Q: What does r2SCAN give for Li substituting for Mg in MgZrRuRh (P4mm) (1 in 8)?
A: The density of electronic states g(E) within roughly 0.4 eV on either side of the Fermi level is 0.468 states/eV per atom.